Relaxed structures from a DFT study of Mo on Si's site at the C core of the basal 30° Shockley partial in SiC (P63mc)

They can include metastable forms and reference structures, such as a clean host or a free molecule. Learned potentials proposed many of the starting structures, and made any amorphous part.

The defect in the dipole's cell (C448MoSi447, charge +2, net moment 2 μB), relaxed in r2SCAN:
896
Lattice="19.1785 -20.1684 -0.681 18.2296 20.1684 0.7312 0 0 12.3107" pbc="T T T"
Si 20.817 -2.201 0.135
C 15.379 -0.33 0.071
Si 11.827 0.285 0.072
C 17.268 -17.957 0.19
Si 20.832 -17.331 0.197
C 20.897 -5.353 0.243
Si 19.105 -4.729 0.228
C 19.053 -2.834 0.156
C 24.435 -2.799 0.19
Si 15.485 -2.22 0.185
Si 26.212 -2.15 0.209
C 15.552 -15.434 0.284
C 20.887 -15.442 0.251
Si 19.112 -14.807 0.26
C 19.141 -12.913 0.291
C 24.5 -12.923 0.318
Si 15.586 -12.286 0.323
Si 20.925 -12.288 0.293
C 15.592 -10.402 0.323
C 20.932 -10.397 0.303
Si 17.369 -9.771 0.302
Si 22.713 -9.762 0.326
C 17.361 -7.878 0.283
C 22.706 -7.861 0.319
Si 15.581 -7.259 0.297
Si 20.918 -7.244 0.285
C 15.559 -5.373 0.268
Si 13.779 -4.752 0.307
Si 24.473 -4.699 0.281
C 13.729 -2.856 0.261
C 13.806 -12.903 0.363
C 10.258 -10.391 0.426
C 26.288 -10.401 0.388
Si 12.038 -9.774 0.374
C 12.034 -7.891 0.354
Si 10.256 -7.284 0.414
Si 26.284 -7.215 0.394
C 10.252 -5.406 0.421
C 26.28 -5.301 0.36
Si 10.234 -2.331 0.435
C 10.233 -0.503 0.42
Si 28.071 -9.767 0.454
C 28.067 -7.854 0.478
Si 8.477 -4.801 0.509
Si 29.894 -4.702 0.54
C 31.671 -5.349 0.594
C 8.48 -2.927 0.568
C 29.936 -2.8 0.596
C 3.219 -2.844 0.667
Si 4.996 -2.226 0.657
Si 31.752 -2.194 0.684
C 5.081 -0.327 0.754
C 31.873 -0.297 0.829
Si 3.321 0.313 0.777
Si 8.649 0.284 0.797
Si 35.417 0.322 0.834
Si 30.146 0.352 0.897
C 3.426 2.202 0.878
C 8.831 2.149 1.029
C 30.203 2.244 1.021
Si 7.041 2.809 0.962
Si 33.741 2.848 0.958
C 7.085 4.696 1.006
Si 5.298 5.346 0.972
Si 7.11 7.865 1.046
Si 28.487 2.974 1.144
Si 10.706 5.314 1.142
Si 32.02 5.378 1.068
C 10.693 7.221 1.133
C 28.489 4.823 1.164
Si 26.709 5.424 1.244
C 26.709 7.297 1.234
Si 12.477 7.86 1.211
Si 28.488 7.906 1.173
C 12.466 9.758 1.218
Si 24.926 10.398 1.228
C 24.928 12.28 1.222
Si 12.473 12.923 1.248
C 24.997 2.255 1.324
C 12.501 4.689 1.264
C 23.183 4.754 1.326
Si 16.081 5.352 1.329
Si 21.404 5.375 1.345
C 16.054 7.248 1.285
C 21.385 7.265 1.311
Si 17.83 7.878 1.306
Si 23.153 7.898 1.287
C 17.818 9.766 1.294
C 23.15 9.776 1.267
Si 14.25 10.392 1.263
Si 19.596 10.399 1.294
C 14.253 12.293 1.282
C 19.602 12.293 1.3
Si 17.826 12.915 1.309
Si 23.157 12.906 1.271
C 17.85 14.805 1.339
C 23.173 14.791 1.302
Si 16.079 15.438 1.337
Si 21.407 15.429 1.338
C 14.345 2.191 1.423
C 19.709 2.216 1.431
Si 12.532 2.792 1.362
Si 17.92 2.838 1.428
Si 23.219 2.869 1.378
C 17.868 4.727 1.359
C 16.129 17.334 1.397
Si 17.919 17.963 1.416
C 23.348 -0.298 1.535
Si 19.807 0.321 1.535
Si 25.069 0.361 1.454
C 17.997 19.859 1.495
C 18.058 -0.322 1.569
Si 14.468 0.298 1.599
C 19.929 -17.959 1.721
Si 18.165 -17.327 1.738
C 16.392 -2.846 1.723
C 21.732 -2.823 1.696
Si 18.15 -2.211 1.681
Si 23.501 -2.185 1.694
C 12.697 -0.356 1.693
C 18.214 -15.439 1.793
Si 16.447 -14.803 1.822
Si 21.788 -14.811 1.801
C 21.817 -12.914 1.83
Si 18.252 -12.288 1.834
C 18.26 -10.401 1.839
Si 20.038 -9.767 1.839
C 14.698 -7.885 1.846
C 20.031 -7.871 1.825
Si 18.248 -7.253 1.816
C 18.225 -5.364 1.778
C 23.582 -5.334 1.821
Si 16.441 -4.74 1.788
Si 21.781 -4.719 1.776
C 27.203 -2.725 1.822
Si 12.838 -2.242 1.808
C 16.471 -12.912 1.853
Si 12.925 -12.274 1.913
Si 23.604 -12.291 1.854
C 12.928 -10.398 1.905
C 23.609 -10.395 1.872
Si 14.705 -9.773 1.866
Si 25.393 -9.759 1.917
C 25.388 -7.848 1.922
Si 12.919 -7.274 1.882
Si 23.597 -7.232 1.863
C 12.904 -5.391 1.865
Si 27.189 -4.663 1.906
Si 9.365 -9.776 1.973
C 9.362 -7.899 1.958
Si 7.587 -7.284 2.024
Si 28.966 -7.226 2.034
C 28.974 -5.317 2.049
Si 11.127 -4.786 1.957
C 11.095 -2.888 1.984
C 7.592 -5.41 2.05
Si 5.832 -4.757 2.11
Si 7.641 -2.262 2.14
Si 29.043 -2.171 2.134
Si 32.581 -4.723 2.157
C 5.863 -2.861 2.173
C 32.629 -2.824 2.222
Si 2.343 -2.21 2.217
Si 34.429 -2.202 2.263
C 7.739 -0.362 2.274
C 2.417 -0.314 2.294
Si 0.662 0.319 2.315
Si 5.981 0.296 2.315
C 29.251 -0.291 2.429
C 34.516 -0.306 2.361
Si 32.763 0.332 2.394
Si 27.621 0.55 2.41
Si 4.333 2.828 2.44
C 6.112 2.183 2.46
C 32.845 2.22 2.492
C 4.39 4.718 2.493
Si 9.785 2.745 2.65
Si 31.098 2.867 2.562
C 9.794 4.656 2.641
C 31.125 4.751 2.613
Si 8.001 5.318 2.571
C 8.008 7.226 2.591
C 27.614 2.364 2.705
Si 29.372 5.42 2.694
C 29.376 7.294 2.703
Si 9.794 7.856 2.66
C 9.787 9.759 2.683
Si 11.57 10.395 2.748
Si 25.844 2.926 2.832
C 25.827 4.792 2.802
Si 13.402 5.335 2.803
Si 24.052 5.4 2.849
C 13.378 7.235 2.763
C 24.044 7.282 2.823
Si 15.157 7.869 2.812
Si 20.494 7.885 2.848
Si 25.817 7.904 2.779
C 15.145 9.761 2.808
C 20.486 9.771 2.831
C 25.815 9.777 2.759
Si 16.926 10.395 2.83
Si 22.261 10.401 2.811
C 11.569 12.303 2.772
C 16.931 12.292 2.843
C 22.266 12.29 2.812
Si 15.152 12.916 2.83
Si 20.493 12.913 2.84
C 11.607 2.136 2.896
C 22.359 2.23 2.936
Si 15.246 2.827 2.95
C 15.195 4.716 2.869
C 20.53 4.736 2.896
Si 18.748 5.363 2.891
C 18.722 7.256 2.851
C 15.176 14.809 2.861
C 20.514 14.801 2.87
Si 18.746 15.435 2.887
C 18.791 17.33 2.945
C 26.054 -0.251 3.012
C 17.043 2.207 2.976
Si 20.578 2.849 2.955
C 15.418 -0.335 3.126
C 20.706 -0.312 3.095
Si 17.16 0.312 3.087
Si 22.449 0.337 3.054
C 19.053 -2.834 3.235
Si 20.816 -2.2 3.213
C 17.268 -17.956 3.267
Si 20.829 -17.329 3.275
C 20.885 -15.44 3.329
Si 19.111 -14.807 3.337
C 15.568 -5.379 3.343
C 20.897 -5.354 3.322
Si 19.105 -4.73 3.306
C 13.756 -2.873 3.327
C 24.448 -2.788 3.266
Si 15.501 -2.224 3.254
Si 26.233 -2.131 3.29
Si 11.794 0.248 3.275
C 15.552 -15.434 3.361
C 13.806 -12.904 3.44
C 19.14 -12.913 3.369
C 24.499 -12.922 3.395
Si 15.586 -12.288 3.4
Si 20.924 -12.288 3.37
C 15.593 -10.405 3.399
C 20.932 -10.398 3.381
Si 17.37 -9.773 3.379
Si 22.713 -9.763 3.404
C 12.034 -7.898 3.431
C 17.364 -7.88 3.36
C 22.706 -7.862 3.397
Si 15.586 -7.264 3.374
Si 20.918 -7.245 3.363
C 26.281 -5.301 3.437
Si 13.791 -4.765 3.38
Si 24.477 -4.694 3.358
C 10.256 -10.392 3.504
C 26.288 -10.402 3.466
Si 12.038 -9.778 3.451
Si 28.071 -9.766 3.531
Si 10.252 -7.299 3.487
Si 26.284 -7.214 3.471
C 10.246 -5.432 3.495
C 28.067 -7.854 3.555
Si 8.476 -4.802 3.585
Si 29.893 -4.703 3.622
C 8.474 -2.925 3.649
Si 10.234 -2.333 3.598
C 31.671 -5.348 3.673
C 3.21 -2.846 3.741
C 29.932 -2.8 3.684
Si 4.984 -2.224 3.728
Si 31.747 -2.19 3.767
C 5.051 -0.327 3.813
Si 3.307 0.314 3.845
C 31.853 -0.293 3.921
Si 8.584 0.263 3.866
Si 35.418 0.322 3.911
Si 30.107 0.362 3.992
C 3.42 2.204 3.956
Si 7.031 2.807 4.037
Si 33.741 2.849 4.035
Si 5.297 5.347 4.048
C 10.216 -0.515 4.145
C 8.81 2.139 4.106
C 30.205 2.243 4.104
C 7.081 4.697 4.084
Si 32.02 5.377 4.145
Si 7.11 7.863 4.123
Si 28.482 2.935 4.229
C 28.485 4.801 4.246
Si 10.705 5.304 4.207
C 10.693 7.216 4.207
C 12.507 4.691 4.331
Si 26.711 5.418 4.322
C 26.709 7.293 4.312
Si 12.476 7.858 4.286
Si 28.487 7.906 4.251
C 12.466 9.757 4.295
C 23.149 9.775 4.344
Si 14.25 10.392 4.34
Si 24.925 10.396 4.306
C 24.926 12.276 4.3
Si 12.472 12.923 4.326
Si 23.156 12.904 4.347
C 24.999 2.263 4.398
Si 12.546 2.799 4.421
C 17.869 4.726 4.437
C 23.183 4.754 4.403
Si 16.082 5.352 4.406
Si 21.403 5.375 4.423
C 16.054 7.248 4.363
C 21.384 7.265 4.389
Si 17.83 7.878 4.383
Si 23.153 7.897 4.364
C 17.818 9.766 4.371
Si 19.596 10.399 4.371
C 14.253 12.293 4.36
C 19.602 12.292 4.378
Si 17.826 12.915 4.386
C 17.85 14.805 4.417
C 23.169 14.789 4.376
Si 16.079 15.437 4.415
Si 21.404 15.428 4.414
Si 25.108 0.378 4.515
C 14.364 2.192 4.492
C 19.71 2.216 4.509
Si 17.922 2.838 4.505
Si 23.22 2.869 4.454
C 16.128 17.334 4.474
Si 17.917 17.963 4.493
C 23.369 -0.289 4.602
Si 14.546 0.297 4.65
Si 19.805 0.321 4.616
C 17.996 19.859 4.572
C 12.854 -0.371 4.726
C 18.056 -0.321 4.651
C 19.928 -17.959 4.8
Si 18.164 -17.327 4.816
C 16.394 -2.846 4.804
C 21.735 -2.82 4.772
Si 18.151 -2.21 4.761
Si 23.505 -2.178 4.768
C 18.214 -15.439 4.871
Si 16.446 -14.803 4.901
Si 21.787 -14.809 4.878
C 16.47 -12.912 4.932
C 21.817 -12.913 4.908
Si 18.251 -12.289 4.912
Si 23.605 -12.292 4.932
C 18.26 -10.402 4.918
Si 14.709 -9.779 4.943
Si 20.038 -9.768 4.917
C 14.708 -7.896 4.923
C 20.031 -7.872 4.904
Si 18.248 -7.254 4.894
Si 23.597 -7.232 4.939
C 12.932 -5.426 4.939
C 18.226 -5.365 4.857
C 23.583 -5.335 4.896
Si 16.443 -4.741 4.867
Si 21.783 -4.718 4.853
C 27.196 -2.732 4.903
Si 12.882 -2.268 4.869
Si 12.925 -12.275 4.99
C 12.929 -10.399 4.983
C 23.61 -10.396 4.95
Si 25.393 -9.76 4.994
C 9.362 -7.901 5.039
C 25.388 -7.848 5
Si 12.933 -7.293 4.958
Si 11.159 -4.85 5.013
Si 27.187 -4.664 4.984
C 11.174 -3.019 5.014
Si 9.364 -9.778 5.053
Si 7.586 -7.287 5.1
Si 28.965 -7.227 5.112
C 7.586 -5.414 5.123
C 28.973 -5.32 5.127
Si 5.824 -4.763 5.184
Si 32.582 -4.724 5.234
C 5.838 -2.873 5.245
Si 7.598 -2.262 5.196
Si 29.021 -2.158 5.215
C 32.633 -2.826 5.298
Si 2.341 -2.211 5.295
Si 34.431 -2.202 5.34
C 7.601 -0.364 5.299
C 2.416 -0.314 5.374
C 34.521 -0.306 5.436
Si 0.66 0.319 5.394
Si 5.914 0.301 5.377
C 29.161 -0.264 5.497
Si 32.771 0.333 5.464
C 6.098 2.185 5.538
Si 4.327 2.834 5.517
C 32.847 2.221 5.569
Si 31.101 2.869 5.637
C 4.387 4.721 5.571
Si 8.005 5.313 5.643
Si 9.808 2.741 5.698
C 9.8 4.652 5.713
C 31.126 4.752 5.69
C 8.01 7.223 5.668
Si 9.794 7.854 5.735
C 27.592 2.366 5.782
Si 29.373 5.422 5.764
C 13.378 7.235 5.84
C 29.377 7.295 5.779
C 9.788 9.758 5.76
C 25.815 9.775 5.837
Si 11.571 10.394 5.825
C 11.569 12.302 5.85
C 10.251 -0.525 5.899
Si 25.832 2.932 5.909
C 15.196 4.716 5.947
C 25.823 4.796 5.882
Si 13.403 5.335 5.877
Si 24.049 5.402 5.927
C 18.722 7.256 5.929
C 24.042 7.283 5.901
Si 15.158 7.869 5.89
Si 20.494 7.885 5.926
Si 25.816 7.903 5.856
C 15.145 9.761 5.885
C 20.486 9.77 5.909
Si 16.926 10.395 5.908
Si 22.261 10.4 5.888
C 16.931 12.292 5.921
C 22.266 12.289 5.889
Si 15.153 12.915 5.908
Si 20.493 12.913 5.917
C 15.177 14.808 5.938
C 20.513 14.8 5.948
C 11.647 2.155 5.952
C 22.362 2.23 6.014
Si 15.25 2.828 6.023
Si 20.579 2.849 6.034
C 20.53 4.736 5.974
Si 18.748 5.363 5.969
Si 18.745 15.435 5.965
C 18.789 17.33 6.023
C 25.967 -0.283 6.078
Si 22.457 0.337 6.125
Si 27.603 0.553 6.084
C 17.045 2.207 6.055
C 15.422 -0.332 6.22
C 20.711 -0.311 6.172
Si 11.885 0.265 6.17
Si 17.163 0.313 6.177
C 17.267 -17.957 6.346
C 19.054 -2.833 6.314
C 24.435 -2.799 6.345
Si 15.505 -2.222 6.337
Si 20.818 -2.2 6.291
Si 20.829 -17.329 6.353
C 15.551 -15.434 6.44
C 20.886 -15.441 6.407
Si 19.111 -14.807 6.416
C 19.14 -12.913 6.447
Si 20.925 -12.288 6.448
C 17.364 -7.88 6.439
Si 20.918 -7.245 6.441
C 15.569 -5.378 6.423
C 20.898 -5.353 6.399
Si 19.106 -4.729 6.385
Si 24.472 -4.699 6.436
C 13.757 -2.87 6.414
Si 26.212 -2.15 6.365
C 13.805 -12.904 6.519
C 24.503 -12.928 6.473
Si 15.586 -12.288 6.48
C 15.593 -10.405 6.48
C 20.932 -10.398 6.46
C 26.288 -10.403 6.543
Si 12.038 -9.778 6.53
Si 17.37 -9.773 6.458
Si 22.713 -9.763 6.481
C 12.035 -7.898 6.509
C 22.706 -7.861 6.475
Si 15.586 -7.264 6.452
Si 26.284 -7.215 6.549
C 26.28 -5.301 6.516
Si 13.791 -4.764 6.458
Si 10.258 -2.337 6.479
C 10.257 -10.393 6.583
Si 28.071 -9.767 6.609
C 28.066 -7.855 6.633
Si 10.254 -7.299 6.568
C 10.25 -5.431 6.568
Si 8.482 -4.804 6.644
C 31.672 -5.349 6.75
Si 29.894 -4.702 6.696
C 8.493 -2.926 6.679
Si 8.668 0.231 6.726
C 3.208 -2.848 6.82
C 29.936 -2.8 6.752
Si 4.979 -2.229 6.802
Si 31.752 -2.194 6.84
C 5.038 -0.332 6.899
Si 3.299 0.313 6.931
C 31.874 -0.297 6.985
Si 35.416 0.322 6.992
C 3.42 2.203 7.035
Si 30.147 0.352 7.052
Si 7.051 2.786 7.101
Si 33.74 2.848 7.114
Si 5.303 5.339 7.123
C 8.855 2.1 7.166
C 30.203 2.244 7.177
C 7.094 4.681 7.159
Si 32.019 5.377 7.224
Si 7.112 7.862 7.199
Si 28.487 2.974 7.299
C 28.489 4.823 7.32
Si 10.709 5.309 7.277
C 10.693 7.217 7.283
Si 28.487 7.905 7.329
C 12.508 4.696 7.409
Si 26.709 5.423 7.4
C 16.054 7.248 7.441
C 26.708 7.296 7.39
Si 12.477 7.858 7.363
Si 23.153 7.897 7.442
C 12.466 9.757 7.373
C 17.818 9.766 7.449
C 23.149 9.775 7.423
Si 14.25 10.392 7.418
Si 19.596 10.399 7.449
Si 24.925 10.396 7.384
C 14.253 12.293 7.437
C 24.927 12.277 7.379
Si 12.473 12.923 7.403
Si 23.155 12.902 7.425
C 24.997 2.254 7.48
Si 12.554 2.807 7.487
Si 23.219 2.869 7.534
C 17.868 4.727 7.516
C 23.183 4.753 7.482
Si 16.081 5.353 7.484
Si 21.403 5.375 7.501
C 21.384 7.265 7.467
Si 17.829 7.878 7.461
C 19.602 12.292 7.456
Si 17.826 12.915 7.464
C 17.85 14.805 7.495
C 23.167 14.785 7.454
Si 16.079 15.438 7.493
Si 21.403 15.426 7.492
Si 25.069 0.361 7.61
C 14.36 2.194 7.568
C 19.709 2.216 7.588
Si 17.921 2.839 7.584
C 16.128 17.334 7.553
Si 17.918 17.963 7.573
C 18.059 -0.32 7.733
C 23.348 -0.298 7.692
Si 14.498 0.301 7.721
Si 19.808 0.321 7.696
C 17.996 19.859 7.654
Si 18.151 -2.21 7.841
C 12.739 -0.354 7.774
C 19.929 -17.96 7.878
Si 18.165 -17.327 7.894
C 18.215 -15.439 7.949
C 18.226 -5.364 7.935
Si 16.442 -4.739 7.946
Si 21.781 -4.719 7.932
C 16.393 -2.844 7.885
C 21.732 -2.822 7.853
Si 12.85 -2.244 7.936
Si 23.5 -2.185 7.85
Si 16.447 -14.803 7.979
Si 21.79 -14.813 7.955
C 16.471 -12.912 8.01
C 21.819 -12.916 7.985
Si 18.252 -12.289 7.99
Si 23.606 -12.293 8.008
C 18.26 -10.401 7.996
C 23.61 -10.397 8.027
Si 14.705 -9.773 8.021
Si 20.038 -9.767 7.995
C 14.698 -7.884 8
C 20.03 -7.871 7.981
Si 12.92 -7.274 8.035
Si 18.248 -7.253 7.972
Si 23.597 -7.232 8.018
C 12.906 -5.39 8.015
C 23.582 -5.334 7.977
C 27.203 -2.725 7.977
Si 12.925 -12.274 8.069
C 12.928 -10.398 8.062
Si 9.365 -9.775 8.131
Si 25.393 -9.76 8.072
C 9.363 -7.898 8.118
C 25.387 -7.848 8.077
Si 11.13 -4.787 8.078
Si 27.189 -4.663 8.061
C 11.099 -2.883 8.061
Si 7.588 -7.282 8.177
Si 28.966 -7.226 8.189
C 7.593 -5.404 8.197
C 28.974 -5.318 8.204
Si 7.632 -2.304 8.231
C 7.705 -0.424 8.241
Si 5.827 -4.766 8.258
Si 32.581 -4.723 8.312
C 5.854 -2.874 8.313
Si 29.043 -2.171 8.289
C 32.629 -2.824 8.378
Si 2.344 -2.211 8.374
Si 34.43 -2.202 8.419
Si 5.967 0.285 8.422
C 2.419 -0.315 8.459
C 34.516 -0.306 8.518
Si 0.662 0.319 8.476
Si 32.763 0.331 8.55
C 29.252 -0.291 8.585
Si 27.621 0.55 8.564
C 6.126 2.171 8.61
C 32.844 2.22 8.648
Si 4.335 2.824 8.591
C 4.395 4.713 8.647
Si 31.098 2.867 8.717
Si 8.005 5.315 8.716
C 8.01 7.222 8.745
Si 9.833 2.755 8.758
C 9.802 4.658 8.785
C 31.125 4.751 8.768
Si 9.795 7.854 8.812
C 9.788 9.757 8.837
C 27.614 2.364 8.86
Si 29.372 5.42 8.85
C 13.377 7.235 8.919
C 29.376 7.294 8.86
Si 25.817 7.904 8.935
C 25.816 9.777 8.915
Si 11.571 10.394 8.902
C 11.569 12.302 8.927
C 11.651 2.166 9.03
Si 25.844 2.926 8.988
C 15.193 4.716 9.025
C 25.827 4.792 8.958
Si 13.401 5.337 8.957
Si 18.746 5.363 9.048
Si 24.052 5.4 9.004
C 18.722 7.256 9.007
C 24.044 7.282 8.979
Si 15.157 7.869 8.968
Si 20.494 7.885 9.004
C 15.145 9.761 8.963
C 20.486 9.77 8.987
Si 16.926 10.395 8.985
Si 22.261 10.401 8.967
C 16.931 12.292 8.998
C 22.266 12.289 8.968
Si 15.152 12.915 8.986
Si 20.493 12.913 8.996
C 15.176 14.809 9.017
C 20.514 14.801 9.027
Si 18.746 15.435 9.044
C 17.04 2.207 9.133
C 22.359 2.23 9.093
Si 15.245 2.828 9.104
Si 20.576 2.849 9.113
C 20.529 4.736 9.052
C 18.792 17.33 9.102
C 26.055 -0.25 9.168
Si 17.147 0.312 9.249
Si 22.448 0.337 9.211
C 15.391 -0.329 9.288
C 20.704 -0.312 9.254
Si 11.892 0.299 9.292
C 17.268 -17.957 9.423
Si 20.833 -17.333 9.43
C 19.051 -2.833 9.394
C 24.448 -2.789 9.422
Si 15.489 -2.22 9.411
Si 20.815 -2.2 9.371
Si 26.233 -2.131 9.446
C 15.552 -15.434 9.517
C 20.889 -15.443 9.484
Si 19.113 -14.808 9.493
C 19.141 -12.914 9.524
Si 20.925 -12.289 9.526
C 20.932 -10.398 9.537
Si 17.369 -9.771 9.535
C 17.361 -7.878 9.516
Si 15.582 -7.259 9.53
Si 20.917 -7.245 9.519
C 15.56 -5.372 9.499
C 20.896 -5.353 9.478
Si 13.781 -4.753 9.535
Si 19.104 -4.729 9.463
Si 24.477 -4.694 9.513
C 13.732 -2.857 9.484
C 13.806 -12.903 9.597
C 24.502 -12.925 9.55
Si 15.586 -12.286 9.556
C 15.592 -10.402 9.556
C 26.288 -10.403 9.62
Si 12.037 -9.773 9.607
Si 22.713 -9.763 9.559
C 12.033 -7.889 9.587
C 22.705 -7.862 9.553
Si 10.254 -7.283 9.641
Si 26.284 -7.215 9.626
C 10.25 -5.402 9.643
C 26.282 -5.301 9.592
C 10.272 -0.501 9.601
C 10.257 -10.389 9.661
Si 28.071 -9.767 9.686
C 28.067 -7.855 9.71
Si 8.473 -4.797 9.732
Si 10.237 -2.358 9.651
C 31.671 -5.349 9.828
Si 29.893 -4.703 9.777
C 8.469 -2.904 9.78
C 29.932 -2.8 9.839
C 3.222 -2.845 9.897
Si 5.001 -2.23 9.879
Si 31.747 -2.19 9.923
Mo 8.652 0.262 9.92
C 5.095 -0.331 9.969
Si 3.326 0.31 10.003
C 31.852 -0.293 10.076
Si 35.419 0.322 10.069
Si 30.107 0.362 10.147
C 3.43 2.199 10.111
Si 7.02 2.815 10.186
Si 33.741 2.848 10.191
C 7.092 4.696 10.237
Si 5.297 5.345 10.202
C 8.879 2.216 10.28
C 30.205 2.243 10.259
Si 32.02 5.378 10.301
Si 7.112 7.864 10.278
Si 28.482 2.935 10.384
C 28.485 4.801 10.401
Si 10.707 5.309 10.365
C 10.692 7.217 10.362
Si 12.476 7.858 10.442
Si 28.487 7.908 10.407
C 12.505 4.697 10.49
Si 26.711 5.418 10.478
C 16.053 7.247 10.519
C 21.385 7.265 10.545
C 26.71 7.295 10.467
Si 17.829 7.877 10.539
Si 23.153 7.898 10.52
C 12.465 9.756 10.451
C 17.818 9.766 10.527
C 23.15 9.776 10.5
Si 14.25 10.392 10.496
Si 19.596 10.399 10.527
Si 24.926 10.399 10.461
C 14.252 12.293 10.515
C 19.602 12.292 10.534
C 24.929 12.281 10.456
Si 12.472 12.923 10.481
Si 17.826 12.915 10.542
Si 23.156 12.904 10.503
C 23.172 14.789 10.532
C 24.999 2.263 10.554
Si 12.547 2.812 10.583
Si 23.22 2.87 10.609
C 17.866 4.726 10.594
C 23.183 4.754 10.559
Si 16.078 5.351 10.563
Si 21.404 5.375 10.578
C 17.851 14.805 10.573
Si 16.08 15.437 10.571
Si 21.407 15.428 10.569
C 16.13 17.334 10.63
Si 25.109 0.378 10.67
C 14.354 2.195 10.651
C 19.705 2.215 10.666
Si 17.917 2.837 10.663
Si 17.919 17.963 10.651
C 17.998 19.859 10.732
C 18.042 -0.32 10.81
C 23.37 -0.289 10.757
Si 14.498 0.302 10.815
Si 19.798 0.321 10.773
C 21.736 -2.82 10.928
Si 18.143 -2.21 10.918
Si 23.506 -2.178 10.923
C 12.758 -0.348 10.88
C 19.932 -17.961 10.955
Si 18.166 -17.328 10.971
C 18.215 -15.44 11.026
Si 21.789 -14.811 11.033
Si 18.245 -7.252 11.049
C 18.221 -5.363 11.013
Si 16.436 -4.737 11.023
Si 21.783 -4.718 11.009
C 16.381 -2.841 10.961
Si 12.848 -2.242 11.026
Si 16.447 -14.804 11.056
C 16.471 -12.912 11.087
C 21.818 -12.915 11.063
Si 12.925 -12.272 11.145
Si 18.252 -12.288 11.067
Si 23.605 -12.292 11.088
C 12.928 -10.395 11.138
C 18.259 -10.401 11.073
C 23.61 -10.396 11.104
Si 14.705 -9.773 11.099
Si 20.038 -9.767 11.072
Si 25.393 -9.76 11.149
C 14.699 -7.885 11.078
C 20.029 -7.871 11.059
Si 12.923 -7.275 11.114
Si 23.597 -7.232 11.094
C 12.911 -5.395 11.095
C 23.583 -5.335 11.051
Si 27.188 -4.664 11.139
C 27.196 -2.732 11.058
Si 9.366 -9.77 11.208
C 9.366 -7.888 11.194
C 25.388 -7.848 11.155
Si 11.137 -4.799 11.173
C 11.115 -2.923 11.176
Si 7.588 -7.281 11.256
Si 28.965 -7.227 11.267
C 7.593 -5.403 11.28
C 28.973 -5.32 11.283
Si 5.828 -4.763 11.341
Si 32.582 -4.724 11.389
C 5.854 -2.868 11.403
Si 7.627 -2.295 11.379
Si 29.021 -2.158 11.37
C 32.632 -2.826 11.453
Si 2.351 -2.211 11.451
Si 34.431 -2.202 11.495
C 7.692 -0.404 11.547
C 2.434 -0.314 11.53
Si 5.954 0.302 11.542
C 34.521 -0.306 11.592
Si 0.669 0.318 11.55
Si 32.771 0.333 11.619
C 29.16 -0.264 11.652
C 6.117 2.183 11.691
C 32.847 2.221 11.725
Si 4.332 2.83 11.672
C 4.392 4.718 11.725
Si 31.101 2.869 11.792
C 31.126 4.753 11.845
Si 8.005 5.321 11.806
C 8.009 7.226 11.823
C 27.592 2.366 11.937
Si 9.825 2.78 11.907
C 9.802 4.674 11.881
Si 29.373 5.423 11.92
C 29.377 7.296 11.934
Si 9.795 7.855 11.892
C 9.788 9.758 11.916
C 25.823 4.796 12.037
Si 13.398 5.334 12.041
C 13.375 7.234 11.998
Si 15.156 7.869 12.046
Si 25.818 7.906 12.011
C 15.144 9.761 12.041
C 25.817 9.78 11.992
Si 11.571 10.395 11.98
Si 22.261 10.402 12.044
C 11.569 12.302 12.005
C 22.267 12.291 12.046
C 11.633 2.167 12.115
Si 25.832 2.932 12.065
C 15.191 4.715 12.105
C 20.53 4.736 12.129
Si 18.747 5.363 12.124
Si 24.05 5.403 12.082
C 18.723 7.256 12.085
C 24.043 7.284 12.056
Si 20.494 7.886 12.081
C 20.486 9.771 12.064
Si 16.926 10.395 12.063
C 16.931 12.292 12.076
Si 15.153 12.915 12.063
Si 20.494 12.914 12.073
C 15.177 14.808 12.094
C 20.516 14.802 12.104
Si 18.748 15.435 12.121
C 25.968 -0.283 12.234
Si 27.603 0.553 12.238
C 17.035 2.206 12.213
C 22.361 2.23 12.169
Si 15.239 2.826 12.187
Si 20.578 2.849 12.189
C 18.796 17.331 12.178
C 20.71 -0.312 12.324
Si 17.14 0.312 12.334
Si 22.456 0.337 12.279
